Simulation summary

Al(N(CH3)2)2(Me-amd) adsorbed on Al-terminated NiAl(100) (Me-amd: N,N'-dimethylacetamidinate) was studied in rev-vdW-DF2, where its shortest bond from adsorbate Al to surface Al equals 2.57 Å, its shortest bond from adsorbate N to surface Al equals 2.00 Å, its shortest bond from adsorbate C to surface Al equals 2.14 Å, its longest Al-N bond length within the adsorbate equals 2.05 Å, its longest C-N bond length within the adsorbate equals 1.54 Å and its C-C bond length within the adsorbate equals 1.52 Å.

Within LAK on r2SCAN geometries, an O atom (bonded to 4 In; 2.99 Å from the defect) at an O vacancy holding one H (charge +1; as H on metal; the missing O was bonded to 4 In and 1 Zn; nearest metals Zn at 2.1 Å, In at 2.3 Å, In at 2.3 Å, In at 2.5 Å and In at 2.7 Å) in amorphous In-Zn-O with In:Zn = 2:1 (remark: such values missed their lab check; a learned potential made the glass) is found to have a quadrupole coupling C_Q of ¹⁷O of 2.35 MHz.

Within transition-state theory with Eckart tunneling on PBE0-D3(BJ)//ωB97X-D3(BJ) (ωB97X-V for some structures), the ligand redistribution Co(CH2CHCH2)(CO)3(g) + BCl3(g) → CoCl(CO)3(g) + BCl2CH2CHCH2(g) (remark: not checked against measurements; part of the path wasn't followed, so the barrier may be higher; needs a change of spin, so may be far slower) is found to have a log10 of the rate constant in cm³ molecule⁻¹ s⁻¹ (100 °C, singlet path, high-pressure limit) of -25.7, a log10 of the rate constant in cm³ molecule⁻¹ s⁻¹ (200 °C, singlet path, high-pressure limit) of -23.5, a log10 of the rate constant in cm³ molecule⁻¹ s⁻¹ (300 °C, singlet path, high-pressure limit) of -22.1 and a log10 of the rate constant in cm³ molecule⁻¹ s⁻¹ (400 °C, singlet path, high-pressure limit) of -21.0.

Within optB88-vdW//rev-vdW-DF2, CH2CCHC adsorbed on Rh(100) (remark: the same calculation in rev-vdW-DF2 missed its lab check) is found to have a formation energy (against CH4(g) and H2(g)) of 3.86 eV.